Calculated properties

Calculations on Fe2CoPt6 (Fmmm) with DFT-r2SCAN yield a cell volume per atom of 14.3 Å³ per atom.
With r²SCAN+rVV10, we obtain for C30H22Fe2N4O4 (P-1) a cell volume per atom of 9.6 Å³ per atom.
Calculations on CaRh2B2N (I4/mmm) with DFT-r2SCAN yield a cell volume per atom of 12.0 Å³ per atom.
With DFT-r2SCAN, we obtain for Sr5Al5Si (P-6m2) a cell volume per atom of 27.9 Å³ per atom.
Calculations on Rb3Np3SnSe8 (P2/m) with r²SCAN+rVV10 yield a cell volume per atom of 33.0 Å³ per atom.
With DFT-r2SCAN, we obtain for Ba3O(CO4) (I4/mcm) a cell volume per atom of 15.4 Å³ per atom.
With DFT-r2SCAN, we obtain for Sr2GaSi3 (Pmm2) a cell volume per atom of 23.3 Å³ per atom.
With DFT-r2SCAN, we obtain for LiAm5Se8 (I-4) a cell volume per atom of 24.4 Å³ per atom.
Calculations on TlLuBeF6 (P2_1/m) with DFT-r2SCAN yield a cell volume per atom of 13.4 Å³ per atom.
Calculations on Pd5CuAu2 (I4/mmm) with DFT-r2SCAN yield a cell volume per atom of 15.2 Å³ per atom.
With DFT-r2SCAN, we obtain for NbSb3(PO4)6 (R3) a cell volume per atom of 13.9 Å³ per atom.
With r²SCAN+rVV10, we obtain for Rb2YPuTe4 (P2/m) a cell volume per atom of 37.7 Å³ per atom.
With DFT-r2SCAN, we obtain for Cs4Ag3CaF12 (Im-3m) a cell volume per atom of 17.7 Å³ per atom.
Calculations on CoNi14Ir (Amm2) with DFT-r2SCAN yield a cell volume per atom of 10.9 Å³ per atom.
Calculations on Zr2N2Te (Immm) with DFT-r2SCAN yield a cell volume per atom of 19.7 Å³ per atom.
Calculations on Ni8Pd2Cu (P-1) with DFT-r2SCAN yield a cell volume per atom of 11.5 Å³ per atom.
With DFT-r2SCAN, we obtain for Ba6Pd2Pt (Pnnm) a cell volume per atom of 44.9 Å³ per atom.
Calculations on Cu4Zn (C2/m) with DFT-r2SCAN yield a cell volume per atom of 11.8 Å³ per atom.
Calculations on HfRh4Zn2Si (P4/mmm) with DFT-r2SCAN yield a cell volume per atom of 13.9 Å³ per atom.
With DFT-r2SCAN, we obtain for ZrPt8Al2 (Immm) a cell volume per atom of 15.8 Å³ per atom.
With DFT-r2SCAN, we obtain for Ba3Sr2 (R-3m) a cell volume per atom of 64.4 Å³ per atom.
Calculations on Li2PbPuBr8 (P-1) with r²SCAN+rVV10 yield a cell volume per atom of 31.1 Å³ per atom.
Calculations on CaY2MgO (P4/mmm) with DFT-r2SCAN yield a cell volume per atom of 23.2 Å³ per atom.
Calculations on FePd6Pt (P4/mmm) with DFT-r2SCAN yield a cell volume per atom of 14.7 Å³ per atom.